Computed values

GaN (wurtzite), Zn content 8.33% and Sn content 8.33% of cation sites, stress-free, one quasi-random Ga40Zn4Sn4N48 cell, uniform polarization reversal through the layered hexagonal structure
functional: r2SCAN+rVV10
average anion displacement relative to the cations: 1.277 Å
Z* of an anion averaged over its travel: -2.98 e

polar o-ZrO2 with 6.25% of the cations replaced by Nd and 1.56% of the O sites left vacant as compensation, (001) film at -2% biaxial strain, one quasi-random Zr30Nd2O63 cell, uniform polarization reversal through the tetragonal structure
functional: r2SCAN+rVV10
average anion displacement relative to the cations: 0.530 Å
Z* of an anion averaged over its travel: -2.05 e

Hf0.5Zr0.5O2 in the polar orthorhombic phase (space group Pca2_1, No. 29) with uncompensated V_O on 3.12% of O sites, (111) film at +2% biaxial strain, one quasi-random Hf16Zr16O62 cell, uniform polarization reversal through the tetragonal structure
functional: r2SCAN+rVV10
remark: the tetragonal structure is distorted
average anion displacement relative to the cations: 0.566 Å
Z* of an anion averaged over its travel: -1.95 e

Si/C co-substituted wurtzite AlN (8.33% of cation sites Si, 8.33% of anion sites C), stress-free, one quasi-random Al44Si4C4N44 cell, uniform polarization reversal through the layered hexagonal structure
functional: r2SCAN+rVV10
average anion displacement relative to the cations: 1.177 Å
Z* of an anion averaged over its travel: -3.04 e

Mg,Ta-codoped polar orthorhombic Hf0.5Zr0.5O2 (Pca2₁) with 6.25% Mg and 12.5% Ta on the cation sites, stress-free, one quasi-random Hf13Zr13Ta4Mg2O64 cell, uniform polarization reversal with oxygen crossing the cation planes, through Pbcm
functional: r2SCAN+rVV10
average anion displacement relative to the cations: 0.708 Å
Z* of an anion averaged over its travel: -2.03 e